According to r2SCAN+U, CoPdO4 (P21/c) has a mean atomic volume of 9.5 A^3/atom.